Q: What does r²SCAN+rVV10 give for LaVF7 (space group Pmmn)?
A: The shear modulus is 27 GPa and the Young's modulus is 68 GPa.

Task: estimate the r²SCAN+rVV10 result for cesium trifluoride (space group R-3m).
Answer: density 4.26 g/cm³, energy above competing phases -37 meV/atom and cohesive energy 2.50 eV/atom